Computed values

At the r2SCAN with half a core hole level, an O atom (neighbours Zn at 1.96 Å (which has 4 O), Zn at 2.06 Å (5 O), Zn at 2.10 Å (5 O), In at 2.15 Å (6 O)) in amorphous In-Ga-Zn oxide (In:Ga:Zn = 5:1:6) (defect-free, quenched sample 1, 1 eV broadening, energy scale calibrated to ZnO's measured peak) (remark: not checked against measurements; a learned potential made the glass) shows an oxygen K-edge photoabsorption cross section at peak 1 of 3 of 0.88 Mb, a peak absorption cross section at the oxygen K edge (2nd peak out of 3) of 0.98 Mb and a photoabsorption cross-section σ at the 3rd of 3 O K-edge peaks of 0.39 Mb.

According to LAK with a full core hole on r2SCAN geometries, an O atom (neighbours Ga at 1.94 Å (which has 5 O), Zn at 1.97 Å (4 O), Zn at 2.09 Å (4 O), In at 2.16 Å (5 O)) in underdense amorphous InGaZnO4 of density 5.24 g/cm³ (pristine, quenched model 1, 1 eV broadening, energies calibrated against the measured ZnO peak) (remark: not checked against measurements; a learned potential made the glass) has an oxygen K-edge photoabsorption cross section at peak 1 of 3 of 1.11 Mb, a peak absorption cross section at the oxygen K edge (2nd peak out of 3) of 0.68 Mb and a photoabsorption cross-section σ at the 3rd of 3 O K-edge peaks of 0.85 Mb.

At the LAK with a full core hole on r2SCAN geometries level, an O atom (neighbours Ga at 1.84 Å (which has 4 O), Ga at 1.89 Å (4 O), In at 2.17 Å (5 O); 2.66 Å from the defect) at an O vacancy (charge 0; the missing O was bonded to 3 Ga; nearest metals Ga at 1.6 Å, Ga at 1.6 Å, Ga at 2.4 Å, Ga at 3.2 Å and Zn at 3.4 Å) in amorphous In-Ga-Zn oxide (In:Ga:Zn = 1:2:1) (1 eV broadening, energy scale calibrated to ZnO's measured peak) (remark: not checked against measurements; a learned potential made the glass) shows an oxygen K-edge photoabsorption cross section at peak 1 of 5 of 0.98 Mb, a peak absorption cross section at the oxygen K edge (2nd peak out of 5) of 0.80 Mb, a photoabsorption cross-section σ at the 3rd of 5 O K-edge peaks of 0.88 Mb, a cross section at the 4th of 5 maxima in the O K-edge XANES of 0.71 Mb and a cross section at the 5th of 5 maxima in the O K-edge XANES of 0.38 Mb.

At the r2SCAN with a full core hole level, an O atom (neighbours Ga at 1.84 Å (which has 4 O), Zn at 1.99 Å (4 O), Zn at 2.02 Å (4 O)) in amorphous oxide with a metal composition of In:Ga:Zn = 1:1:4 (pristine, quenched model 1, 1 eV broadening, energies calibrated against the measured ZnO peak) (remark: not checked against measurements; a learned potential made the glass) shows an oxygen K-edge photoabsorption cross section at peak 1 of 4 of 1.04 Mb, a peak absorption cross section at the oxygen K edge (2nd peak out of 4) of 0.74 Mb, a photoabsorption cross-section σ at the 3rd of 4 O K-edge peaks of 0.72 Mb and a cross section at the 4th of 4 maxima in the O K-edge XANES of 0.49 Mb.